First-principles data

Crystal	Symmetry	Theory	Remark	Result	experiment
Bi1 Mg3 Rh1	Pmma	r2SCAN	-	theoretical density 5.90 g cm⁻³	-
weberite-type Gd3NbO7	Cmcm	r2SCAN	-	theoretical density 7.48 g cm⁻³	-
titanium diselenide	R-3m	r2SCAN+rVV10	elastically unstable	theoretical density 4.70 g cm⁻³	TiSe2 (hexagonal, P-3m1): density 5.26 g/cm³
Ag2 Ba5 Bi1	I4/mcm	r2SCAN	-	theoretical density 5.59 g cm⁻³	-
barium fluoride	P63/mmc	r2SCAN	elastically unstable	theoretical density 5.77 g cm⁻³	BaF2 (fluorite, Fm-3m): density 4.88 g/cm³ (single crystal, theoretical (X-ray) density)
B1 Ca1 Ni1 Pt3	Cmmm	r2SCAN	-	theoretical density 12.5 g cm⁻³	-
Au2B2Se3S	C2	r2SCAN	-	theoretical density 7.84 g cm⁻³	-
Al4 Ba1	I4/mmm	r2SCAN	-	theoretical density 3.44 g cm⁻³	density 3.54 g/cm³ (X-ray density)
SrFeO3	C2221	r2SCAN+U	-	theoretical density 5.26 g cm⁻³	SrFeO3 (perovskite, Pm-3m): density 5.488 g/cm³ (from unit-cell volume)
I2 Ni1 Te1	P21/m	r2SCAN+U+rVV10	-	theoretical density 5.55 g cm⁻³; ΔH_f (incl. SOC) -0.065 eV per atom	-
Mo2 Se6 W1	P3m1	r2SCAN+rVV10	-	theoretical density 7.37 g cm⁻³	-
In1 La8	C2/m	r2SCAN	-	theoretical density 6.47 g cm⁻³	-
Al1 Te8 V4	F-43m	r2SCAN+rVV10	-	theoretical density 6.08 g cm⁻³	-
strontium hexafluorozirconate	Cmme	r2SCAN	-	theoretical density 4.41 g cm⁻³	-
Al1 Fe8	I4/mmm	r2SCAN	-	theoretical density 7.32 g cm⁻³	-
Ga1 Mg1 Sr4	C2/c	r2SCAN	-	theoretical density 2.93 g cm⁻³	-
Am1 Ce1 O7 Zr2	Imma	r2SCAN+U	-	theoretical density 7.33 g cm⁻³	-
Cu1 La3 Ru1	C2/m	r2SCAN	-	theoretical density 7.19 g cm⁻³	-
Cr1 Cs1 Cu1 F6	Imma	r2SCAN+U	elastically unstable	theoretical density 4.38 g cm⁻³	-
Cu1 Ge1 U1	P-6m2	r2SCAN	-	theoretical density 10.4 g cm⁻³	-
SrAgTaS4	P21/m	r2SCAN+rVV10	-	theoretical density 4.96 g cm⁻³	-
N6 Ta3 Y1	P21/m	r2SCAN	-	theoretical density 10.5 g cm⁻³	-
HoCo6Ge6	P6/mmm	r2SCAN	-	theoretical density 9.19 g cm⁻³	-
Li3 Nb7 O19	P63/m	r2SCAN	elastically unstable	theoretical density 4.81 g cm⁻³	-
Ga1 Ge4 La2 Ni3	P-4m2	r2SCAN	-	theoretical density 7.66 g cm⁻³	-
Ce1 Ge2 Ni2	I4/mmm	r2SCAN	-	theoretical density 8.03 g cm⁻³	-
Ba1 S4 Si1 Sn1	P21/m	r2SCAN+rVV10	elastically unstable	theoretical density 3.92 g cm⁻³	-
calcium metavanadate	Pmn21	r2SCAN	-	theoretical density 3.26 g cm⁻³	-
Ni1 O3 Pd1	C2/c	r2SCAN+U	elastically unstable	theoretical density 6.29 g cm⁻³	-
HfW2O8	P-3m1	r2SCAN+rVV10	-	theoretical density 6.62 g cm⁻³	-
Ba2 F1 O3 Ti1	P4/nmm	r2SCAN+U	-	theoretical density 5.71 g cm⁻³	-
Pt5 Pu1	F-43m	r2SCAN	-	theoretical density 19.3 g cm⁻³	-